magnesium monoxide, Fe on the Mg site, energetically preferred configuration in each charge state; r2SCAN meta-GGA (remark: the supercell may bias an open shell's anisotropy; not checked against measurements); slope of the formation energy with tensile biaxial strain in the (001) plane (charge -1, Fermi level at the valence band top): -68 meV/%; slope of the formation energy with tensile strain under uniaxial stress along [110] (charge -1, Fermi level at the valence band top): -32 meV/%
orthorhombic hafnium(IV) oxide (space group Pca21, orthorhombic), Ta on the Hf site, energetically preferred configuration in each charge state; r2SCAN meta-GGA (remark: the supercell may bias an open shell's anisotropy; not checked against measurements); slope of the formation energy with tensile biaxial strain in the (001) plane (charge -1, Fermi level at the valence band top): -11 meV/%; slope of the formation energy with tensile strain under uniaxial stress along [100] (charge -1, Fermi level at the valence band top): 26 meV/%
α-Al2O3 (space group R-3c), C on O's site next to a vacancy of O, in its lowest form at each charge; r2SCAN meta-GGA (remark: the supercell may bias an open shell's anisotropy; not checked against measurements); slope of the formation energy with tensile biaxial strain in the (001) plane (charge +1, Fermi level at the valence band top): -173 meV/%; slope of the formation energy with tensile strain under uniaxial stress along [100] (charge +1, Fermi level at the valence band top, minimum over orientations): -97 meV/%; slope of the formation energy with tensile strain under uniaxial stress along [100] (charge +1, Fermi level at the valence band top, maximum over orientations): -29 meV/%
InGaZnO4 (space group P2/m), Mn on Ga's site, with its cations ordered, in its lowest form at each charge; DD-r²SCAN (remark: the supercell may bias an open shell's anisotropy; not checked against measurements); slope of the formation energy with tensile biaxial strain in the (001) plane (charge +1, Fermi level at the valence band top): 33 meV/%; slope of the formation energy with tensile strain under uniaxial stress along [100] (charge +1, Fermi level at the valence band top): 30 meV/%